According to MACE-MPA-0 (machine-learned potential), SrZrN2 [R-3m, #166] (under biaxial strain of +3.6% in the (0001) plane) has an E_strain of 38.02 meV per atom and a mean in-plane stress σ∥ (positive = tensile) of 10.67 GPa.

According to PBEsol+D3(BJ)+SOC, wurtzite magnesium selenide [P63mc, #186] ((10-10) plane strained biaxially by -4.5%, remaining dimensions unchanged) has an E_strain of 38.01 meV per atom and a mean in-plane stress σ∥ (positive = tensile) of -5.710 GPa.